| crystal | system | method | remark | result |
|---|---|---|---|---|
| titanium at the coincidence-lattice interface between the (110) face of Mo and the (001) face of TiN | lowest-energy site, one solute atom per 0.84 nm², 12:10 surface unit cell match, twist angle 26.2°, TiN strain -1.9% and -4.1% | r2SCAN | an idealized interface, with no sites tried inside the TiN | distance from the Ti solute to the nearest N atom 2.17 Å; distance from the Ti solute to the nearest Mo atom 2.58 Å; shortest Ti-Ti distance from the solute 2.83 Å; q_Bader of the Ti solute 1.20 e; atomic magnetic moment of the Ti solute, Hirshfeld partitioning 0.00 μB; Ti solute Voronoi volume 17.1 Å3 |
| interfacial Ti in the Cu(111)/Si3N4(0001) coincidence interface (beta polymorph of Si3N4) | lowest-energy site, one solute atom per 0.50 nm², 9:1 surface unit cell match, twist angle 0°, Si3N4 strain -0.3% and -0.3% | r2SCAN | an idealized interface, with no sites tried inside the Si3N4 | distance from the Ti solute to the nearest N atom 1.93 Å; distance from the Ti solute to the nearest Cu atom 2.50 Å; distance from the Ti solute to the nearest Si atom 2.63 Å; q_Bader of the Ti solute 1.49 e; atomic magnetic moment of the Ti solute, Hirshfeld partitioning 0.00 μB; Ti solute Voronoi volume 12.8 Å3 |